First-principles data

According to r²SCAN shifted to the HSE06 gap, HfGaF₅ [C2/c] has an onset of direct absorption at 1 per μm of 5.27 eV, a calculated onset above band gap of 0.05 eV, an onset of direct absorption at 10 per μm of 5.51 eV, a direct absorption at 589 nm of 0.00 per μm and an efficiency of an ideal solar cell 0.5 μm thick by direct absorption of 0.0 %.
According to r²SCAN shifted to the HSE06 gap, BiCdS2Cl [Pnma] has an onset of direct absorption at 1 per μm of 3.03 eV, a calculated onset above band gap of 0.24 eV, an onset of direct absorption at 10 per μm of 3.35 eV, a direct absorption at 589 nm of 0.00 per μm and an efficiency of an ideal solar cell 0.5 μm thick by direct absorption of 4.2 %.
At the r²SCAN shifted to the HSE06 gap level, Cs₂NaAu₃C₆N₆ [P6₃/mmc] shows an onset of direct absorption at 1 per μm of 3.10 eV, a calculated onset above band gap of 0.01 eV, an onset of direct absorption at 10 per μm of 3.43 eV, a direct absorption at 589 nm of 0.00 per μm and an efficiency of an ideal solar cell 0.5 μm thick by direct absorption of 3.5 %.
According to r²SCAN+rVV10 shifted to the HSE06 gap, AuRbI₂ [R3̄m] has an onset of direct absorption at 1 per μm of 4.68 eV, a calculated onset above band gap of 0.52 eV, an onset of direct absorption at 10 per μm of 5.05 eV, a direct absorption at 589 nm of 0.00 per μm and an efficiency of an ideal solar cell 0.5 μm thick by direct absorption of 0.0 %.
At the r²SCAN shifted to the HSE06 gap level, NaYB₄H₁₆ [Cmcm] shows an onset of direct absorption at 1 per μm of 7.25 eV, a calculated onset above band gap of 0.19 eV, an onset of direct absorption at 10 per μm of 7.46 eV, a direct absorption at 589 nm of 0.00 per μm and an efficiency of an ideal solar cell 0.5 μm thick by direct absorption of 0.0 %.
According to r²SCAN+rVV10 shifted to the HSE06 gap, TbSmNBr₃ [C2/m] (remark: 4f levels left out) has an onset of direct absorption at 1 per μm of 3.32 eV, a calculated onset above band gap of 0.60 eV, an onset of direct absorption at 10 per μm of 4.79 eV, a direct absorption at 589 nm of 0.00 per μm and an efficiency of an ideal solar cell 0.5 μm thick by direct absorption of 1.5 %.
According to r²SCAN+rVV10 shifted to the HSE06 gap, C2H8I2N4S2 [C2/c] has an onset of direct absorption at 1 per μm of 3.37 eV, a calculated onset above band gap of 0.21 eV, an onset of direct absorption at 10 per μm of 3.48 eV, a direct absorption at 589 nm of 0.00 per μm and an efficiency of an ideal solar cell 0.5 μm thick by direct absorption of 1.9 %.
At the r²SCAN shifted to the HSE06 gap level, CaPaO2N [I4/mcm] shows an onset of direct absorption at 1 per μm of 4.41 eV, a calculated onset above band gap of 1.03 eV, an onset of direct absorption at 10 per μm of 5.35 eV, a direct absorption at 589 nm of 0.00 per μm and an efficiency of an ideal solar cell 0.5 μm thick by direct absorption of 0.1 %.
At the r²SCAN shifted to the HSE06 gap level, Sm₂O₃ [P3̄m1] (remark: 4f levels left out) shows an onset of direct absorption at 1 per μm of 6.10 eV, a calculated onset above band gap of 0.68 eV, an onset of direct absorption at 10 per μm of 6.23 eV, a direct absorption at 589 nm of 0.00 per μm and an efficiency of an ideal solar cell 0.5 μm thick by direct absorption of 0.0 %.
At the r²SCAN+rVV10 shifted to the HSE06 gap level, SnK₂Cl₆ [P2₁/c] shows an onset of direct absorption at 1 per μm of 4.46 eV, a calculated onset above band gap of 0.33 eV, an onset of direct absorption at 10 per μm of 4.86 eV, a direct absorption at 589 nm of 0.00 per μm and an efficiency of an ideal solar cell 0.5 μm thick by direct absorption of 0.0 %.
According to r²SCAN shifted to the HSE06 gap, CaB₂S₄ [P2₁/c] has an onset of direct absorption at 1 per μm of 4.07 eV, a calculated onset above band gap of 0.19 eV, an onset of direct absorption at 10 per μm of 4.75 eV, a direct absorption at 589 nm of 0.00 per μm and an efficiency of an ideal solar cell 0.5 μm thick by direct absorption of 0.0 %.
At the r²SCAN shifted to the HSE06 gap level, Cd₂B₂O₅ [P1̄] shows an onset of direct absorption at 1 per μm of 4.99 eV, a calculated onset above band gap of 0.63 eV, an onset of direct absorption at 10 per μm of 6.31 eV, a direct absorption at 589 nm of 0.00 per μm and an efficiency of an ideal solar cell 0.5 μm thick by direct absorption of 0.0 %.